Calculated properties

Formula; Space group; System; Theory; Remark; E_surf [J m-2]
Ag8Ga7AlSe8S8; P1, triclinic; (010) face; DFT-r2SCAN; -; 0.40
Ag3SeF2; P2_1/c, monoclinic; (010) face; r²SCAN+rVV10; -; 0.59
B16As8P7N; I-4, tetragonal; (213) face; DFT-r2SCAN; may be polar; 1.82
CdPtF6 (cadmium platinum fluoride); R-3, rhombohedral; (01-12) face; DFT-r2SCAN; -; 0.39
Hf2CuGe2 (hafnium copper germanide); C2/m, monoclinic; (100) face; DFT-r2SCAN; -; 1.67
intermetallic SmCu6In6; Immm, orthorhombic; (121) face; DFT-r2SCAN; -; 1.12
intermetallic LiAu3Ga3; R3m, rhombohedral; (01-12) face; DFT-r2SCAN; -; 0.55
Tl2MnCl4; I4/mmm; (107) surface; r²SCAN+rVV10; -; 0.32